A neutral vacancy on the tin sublattice (V$_{\mathrm{Sn}}$) in trigonal WSnS$_4$ [P$\bar{3}$m1, #164] (48-atom simulation cell, with respect to the elemental phases) was studied in PBEsol (remark: doubtful: it includes the strain energy of another functional's geometry), where its E$_f$ equals 2.67 eV.
A neutral hafnium antisite on the iridium site (Hf$_{\mathrm{Ir}}$) in cubic HfZrMoIr [F$\bar{4}$3m, #216] (32-atom simulation cell, with respect to the elemental phases) was studied in r2SCAN, where its E$_f$ equals 2.20 eV.
Within PET-OMat-S+D3(BJ) (machine-learned potential), a neutral bismuth antisite on the sulfur site (Bi$_{\mathrm{S}}$) (site 2 of 3) in a sheet of Bi$_5$SbS$_3$Te$_6$ (30-atom simulation cell, with respect to the elemental phases) is found to have an E$_f$ of 1.20 eV.
A neutral Ga-on-Zn antisite in Sc4RhZnGa2 [R-3m] (32-atom cell, from the pure elements) was studied in vdW-DF2 (remark: doubtful: it includes the strain energy of another functional's geometry), where its E$_f$ equals -0.02 eV.
A neutral Ge vacancy in Ag3GeS4 [Pmn21] (32-atom cell, from the pure elements) was studied in HSE06 (remark: doubtful: it includes the strain energy of another functional's geometry), where its E$_f$ equals 0.98 eV.
A neutral vacancy on the yttrium sublattice (V$_{\mathrm{Y}}$) in orthorhombic Y$_2$Ge$_3$ [Immm, #71] (Y-rich case, periodic cell with 25 atoms) was studied in LDA (remark: doubtful: it includes the strain energy of another functional's geometry), where its E$_f$ equals 4.27 eV.
Within rMS-RPBEl, a neutral vacancy on the arsenic sublattice (V$_{\mathrm{As}}$) (site 2 of 2) in tetragonal Sc$_8$GeAs$_5$ [I$\bar{4}$, #82] (28-atom simulation cell, with respect to the elemental phases) (remark: doubtful: it includes the strain energy of another functional's geometry) is found to have an E$_f$ of 3.61 eV.
A neutral vacancy on the iodine sublattice (V$_{\mathrm{I}}$) (4-fold site) in alpha-Cs$_2$CdI$_4$ [P2$_1$/m, #11] (28-atom simulation cell, with respect to the elemental phases) was studied in r2SCAN, where its E$_f$ equals 2.84 eV.